Calculated properties

[hybrid DFT (HSE06)] PtPd2Ag6 (space group C2/m, no. 12), (100) surface plane, film 12.7 angstroms in thickness: calculated band gap = 0.00 eV
[DFT (PBEsol)] In3Ga3P2As4 (space group P1, no. 1), Si_As center (site 3 of 4), 1 out of 8: substitution energy = 1.28 eV
[HSE12s] YB4 (space group P4/mbm, no. 127), O_B center (site 1 of 3), 1 out of 32: density of states within about 0.4 eV of the Fermi level = 0.122 states/eV per atom
[DFT (r2SCAN)] ordered InAs0.25Sb0.75 (space group C2/m, no. 12), (010) surface plane, film 10.4 angstroms in thickness: calculated band gap = 0.00 eV
[DFT (PBEsol)] Ti3MoC3 (space group Cmcm, no. 63): lowest optical phonon at the zone centre (negative if imaginary) = 120.3 cm⁻¹
[DFT (r2SCAN)] ordered Hf0.5Zr2.5In2 (space group P4/mmm, no. 123), (110) surface plane, film 6.6 angstroms in thickness: density of states within about 0.2 eV of the Fermi level = 1.119 states/eV per atom
[hybrid DFT (HSE06)] YMoO3 (space group Pnma, no. 62), (100) surface plane, film 8.8 angstroms in thickness (remark: not the ground state): electron affinity = 2.61 eV
[DD-RSH-CAM] BaP2O4H4 (space group Ccce, no. 68), V_H (q = 0) center, 44-atom simulation cell: calculated widest gap near the Fermi level = 5.407 eV, calculated gap between filled and empty levels = 5.407 eV, net spin moment of the cell = 1 μB, largest spin moment on one atom = 0.258 μB